Sn solute atom at the Σ9 (114) symmetric tilt grain boundary about the [1-10] axis in body-centred cubic Mo, replacing Mo at the most open boundary site, coverage of one solute atom per 0.84 nm² | DFT (r2SCAN) (remark: this method missed its lab check) | segregation energy ΔE_seg from a bulk Mo substitutional site (negative if bound): -1.23 eV